Calculated properties

r²SCAN+rVV10 run on B2Te3 (space group R-3c, rhombohedral) finished: mean electron effective mass = 0.21 electron masses
DFT-PBEsol run on PbZnSe2 (space group R-3m), -2.4% biaxial strain in the (0001) plane finished: lattice constant a = 3.891 Å, lattice constant c = 20.48 Å, density = 7.987 g/cm³, mean distance to the nearest neighbour = 2.740 Å, shortest distance from Se to its first shell of neighbours = 2.648 Å, longest distance from Se to its first shell of neighbours = 3.015 Å